First-principles data

Mg₃La₃PdIn₂(10-10) surface [P-62m], 6.6 Å film by r2SCAN+SOC → work function 2.70 eV
Sb₃Te₂(10-11) surface [R-3m], 10.9 Å film by SCAN+rVV10 → work function 4.90 eV
MnP-type nickel monosilicide(001) surface, 5.5 Å film by DFT-r2SCAN → work function 4.30 eV [experimental value: NiSi (Pnma): work function = 4.82 eV]
Pd₃Ni₄(11-20) surface [R3m], 5.2 Å film by DFT-r2SCAN → work function 4.53 eV
Ba4MgIn [P4/mmm], (110) surface, 6.0 Å film by EV93 → work function 2.10 eV
TaSn₂(101) surface [I4/mcm], 6.5 Å film by optB88-vdW (remark: doubtful: the cells may differ in a second way, such as a distortion that only some of them made, so their differences needn't come from the stated change) → work function 4.42 eV
Sc2S [P63/mmc], (10-10) surface, 8.9 Å film by DFT-PBEsol → work function 2.99 eV
RhSb, thin (001)-oriented layer, about 10 Å thick, with As for the outermost Sb by DFT-PBEsol → work function 4.89 eV
Sr₃CaZn₂(110) surface [P4/mmm], 8.2 Å film by r2SCAN+SOC → work function 2.73 eV
CaYZn4 [Immm], (100) surface, 6.6 Å film by DFT-HSE06 → work function 3.26 eV
Sc4Ir2Rh [R-3m], (0001) surface, 7.3 Å film by optB88-vdW → work function 2.28 eV
TaVN(11-20) surface [P3m1], 4.5 Å film by optPBE-vdW → work function 3.89 eV
VCr₃(001) surface [Cmcm], 8.1 Å film by DFT-r2SCAN → work function 4.85 eV
Mg₃Ir₂CuIn₃(10-10) surface [P-62m], 19.8 Å film by DFT-HSE06 → work function 4.14 eV
Pd₃Ag₈(100) surface [C2/m], 8.6 Å film by mBEEF → work function 4.33 eV
Ag₂In(010) surface [Pnma], 8.4 Å film by DFT-PBEsol → work function 4.28 eV
La7Bi3N2 [Cmmm], (100) surface, 7.7 Å film by BEEF-vdW → work function 2.96 eV
Zr2RuGe2 [P4/mbm], (100) surface, 12.9 Å film by r2SCAN+D3(BJ) → work function 3.99 eV
MgHfZrAg [P4mm], (110) surface, 6.7 Å film by mTASK → work function 3.13 eV
Rh₃Co₄(11-20) surface [R-3m], 3.9 Å film by DFT-PBEsol → work function 4.42 eV
La₆RhSn₂(10-10) surface [P-62m], 14.7 Å film by DFT-PBEsol → work function 2.66 eV
Ti₄Ru(11-20) surface [R-3m], 6.6 Å film by DFT-HSE06 → work function 4.39 eV
Sr₂Pt₄Si₃(100) surface [I-4m2], 4.1 Å film by r2SCAN+D3(BJ)-ATM → work function 3.70 eV
MgTaN2 [I41/amd], (101) surface, 7.7 Å film by r2SCAN+SOC (remark: doubtful) → work function 2.54 eV